crystal	symmetry	system	method	remark	result	experiment
rhombohedral Ni3Se2	R32	-	DFT-r2SCAN	-	formation energy -0.29 eV/atom	formation enthalpy = -179.5 kJ/mol (298.15 K, direct reaction calorimetry)
Ir5Co3	Cmmm	-	DFT-PBEsol	-	density of states within about 0.4 eV of the Fermi level 1.333 states/eV per atom; spin polarisation near the Fermi level 0.46 %; largest spin moment on one atom 1.142 μB	-
orthorhombic AuCu<sub>2</sub>Zn	Pmmm	(110) facet, d<sub>slab</sub> = 13.1 Å	PET-OMat-S (machine-learned potential)	-	surface energy 0.98 J/m2	-
monoclinic Li<sub>2</sub>In<sub>2</sub>STe<sub>3</sub>	C2	I dopant on a Te site (ITe) (site 1 of 2), 1-in-12 replacement	N12	doubtful: it includes the strain energy of another functional's geometry	substitution energy 0.66 eV	-
PtPd6Au	P4/mmm	Ir substituting for Pt, 1 in 4	DFT-HSE06	doubtful: it includes the strain energy of another functional's geometry	substitution energy 0.40 eV	-
CuAlSSe	I212121	Ge substituting for Al, 1 in 8	DFT-HSE06	-	theoretical gap between filled and empty levels 0.000 eV	-
Ta2Rh2In	-	(001) film, about 8 Å thick (on the ordered crystal's own axes), with Mo for the outermost Ta	rVV10	-	density of states within about 0.2 eV of the Fermi level 1.552 states/eV per atom	-
GaAl2Te3	C2/m	Si substituting for Al (next to 1 Al and 3 Te), 1 in 12	rVV10	doubtful	substitution energy 1.64 eV	-
rhombohedral CoAg<sub>3</sub>Al<sub>3</sub>	R3m	-	EAM (force field)	without LO-TO splitting	highest zone-center phonon frequency 278 cm-1	-
orthorhombic ZrTi<sub>3</sub>N<sub>2</sub>	Amm2	neutral antisite Ti on the Zr sublattice (TiZr), supercell of 24 atoms	DFT-r2SCAN	-	mean outward shift of the defect site's first shell of neighbours -0.079 Å; largest shift of a host atom 0.099 Å	-
triclinic Sr<sub>2</sub>Ca<sub>2</sub>MgAg	P-1	-	PET-OMat-S (machine-learned potential)	-	shear modulus (Hill average) 5.24 GPa; Young's modulus (Hill average) 14.40 GPa; highest zone-centre vibration of the computed cell 187.6 cm⁻¹; Poisson's ratio (Hill average) 0.375; longitudinal speed of sound in a polycrystal 3.051 km/s; transverse speed of sound in a polycrystal 1.365 km/s	-
D019 MoIr<sub>3</sub>	-	(10-10) facet, d<sub>slab</sub> = 14.2 Å	r2SCAN+SOC	doubtful: it includes the strain energy of another functional's geometry	surface energy 3.03 J/m2	-
orthorhombic PbSn<sub>3</sub>Se<sub>4</sub>	Cmmm	P dopant on a Se site (PSe) (next to 1 Pb and 5 Sn), 1-in-16 replacement	DFT-r2SCAN	doubtful	substitution energy 1.16 eV	-
CaCoF5	C2/c	neutral F vacancy (site 3 of 3), 28-atom cell, from the pure elements	DFT-PBEsol	not the ground state	formation energy 2.47 eV	-
monoclinic Y<sub>3</sub>Sc<sub>2</sub>AlN<sub>6</sub>	C2/m	(010) facet, d<sub>slab</sub> = 14.7 Å	HISS	-	theoretical smallest direct gap 1.813 eV	-
tetragonal Ca<sub>2</sub>Zn<sub>7</sub>Ga	P-4m2	-	DFT-r2SCAN	-	density of states within about 0.4 eV of the Fermi level 0.389 states/eV per atom	-